Computed values

## orthorhombic IrTa [Pmma], r2SCAN structure, axes b < c < a
r²SCAN + Boltzmann transport with a constant relaxation time results
remark: this method missed its lab check on Hall coefficients for a constant mean free path; a component's sign depends on the scattering that is assumed
ordinary Hall coefficient R$_0$ at 295 K in a weak field parallel to a (negative for electron-like carriers): 0.840 ×10⁻¹⁰ m³/C
ordinary Hall coefficient for B ∥ b and ω$_{cτ}$ ≪ 1 at 295 K (R$_H$ < 0 for electrons): 1.10 ×10⁻¹⁰ m³/C
ordinary weak-field Hall coefficient at 295 K with the field along the c axis (negative for electron-like carriers): 0.935 ×10⁻¹⁰ m³/C
low-field ordinary Hall constant at 295 K, averaged over field directions (positive if hole-like): 0.959 ×10⁻¹⁰ m³/C

## orthorhombic InLa$_2$Si$_2$ [Pbam], r2SCAN structure, axes c < a < b
LAK + Boltzmann transport with a constant relaxation time results
remark: the same calculation in r2SCAN missed its lab check on Hall coefficients for a constant mean free path; a component's sign depends on the scattering that is assumed; so anisotropic that a polycrystal's value can lie far from the mean
ordinary Hall coefficient R$_0$ at 295 K in a weak field parallel to a (negative for electron-like carriers): -3.04 ×10⁻¹⁰ m³/C
ordinary Hall coefficient for B ∥ b and ω$_{cτ}$ ≪ 1 at 295 K (R$_H$ < 0 for electrons): 2.82 ×10⁻¹⁰ m³/C
ordinary weak-field Hall coefficient at 295 K with the field along the c axis (negative for electron-like carriers): 28.9 ×10⁻¹⁰ m³/C
low-field ordinary Hall constant at 295 K, averaged over field directions (positive if hole-like): 9.57 ×10⁻¹⁰ m³/C

## cubic Ag$_2$MgZn [Fm$\bar{3}$m], r2SCAN structure
HSE06 + Boltzmann transport with a constant mean free path results
remark: the same calculation in r2SCAN missed its lab check
ordinary Hall effect (OHE) coefficient at 295 K (weak field, negative for electrons): 0.556 ×10⁻¹⁰ m³/C

## orthorhombic InNa$_2$ [C222$_1$], r2SCAN structure, axes a < c < b
LAK + Boltzmann transport with a constant mean free path results
remark: the same calculation in r2SCAN missed its lab check; its Fermi surface is small, so slight doping could change this greatly
ordinary Hall coefficient R$_0$ at 295 K in a weak field parallel to a (negative for electron-like carriers): -71.2 ×10⁻¹⁰ m³/C
ordinary Hall coefficient for B ∥ b and ω$_{cτ}$ ≪ 1 at 295 K (R$_H$ < 0 for electrons): -170 ×10⁻¹⁰ m³/C
ordinary weak-field Hall coefficient at 295 K with the field along the c axis (negative for electron-like carriers): -228 ×10⁻¹⁰ m³/C
low-field ordinary Hall constant at 295 K, averaged over field directions (positive if hole-like): -156 ×10⁻¹⁰ m³/C

## Pd3Pb2Se2 [R-3m], r2SCAN structure
LAK + Boltzmann transport with a constant relaxation time results
remark: the same calculation in r2SCAN missed its lab check on Hall coefficients for a constant mean free path; the mean Hall coefficient's sign depends on the scattering that is assumed
ordinary Hall coefficient R$_0$ at 295 K in a weak field parallel to a (negative for electron-like carriers): -20.8 ×10⁻¹⁰ m³/C
ordinary weak-field Hall coefficient at 295 K with the field along the c axis (negative for electron-like carriers): -12.0 ×10⁻¹⁰ m³/C
low-field ordinary Hall constant at 295 K, averaged over field directions (positive if hole-like): -17.8 ×10⁻¹⁰ m³/C

## β-MgPd3 [Pm-3m], r2SCAN structure
LAK + Boltzmann transport with a constant relaxation time results
remark: the same calculation in r2SCAN missed its lab check on Hall coefficients for a constant mean free path
ordinary Hall effect (OHE) coefficient at 295 K (weak field, negative for electrons): -1.70 ×10⁻¹⁰ m³/C

## hexagonal PdTe, r2SCAN structure
r²SCAN with spin–orbit coupling + Boltzmann transport with a constant mean free path results
remark: the same calculation in r2SCAN missed its lab check; the mean Hall coefficient's sign depends on the scattering that is assumed
ordinary Hall coefficient R$_0$ at 295 K in a weak field parallel to a (negative for electron-like carriers): -0.516 ×10⁻¹⁰ m³/C
ordinary weak-field Hall coefficient at 295 K with the field along the c axis (negative for electron-like carriers): -3.88 ×10⁻¹⁰ m³/C
low-field ordinary Hall constant at 295 K, averaged over field directions (positive if hole-like): -1.64 ×10⁻¹⁰ m³/C

## cubic ReO3 [Pm-3m], r2SCAN structure
r²SCAN + Boltzmann transport with a constant relaxation time results
remark: this method missed its lab check on Hall coefficients for a constant mean free path
ordinary Hall effect (OHE) coefficient at 295 K (weak field, negative for electrons): -2.49 ×10⁻¹⁰ m³/C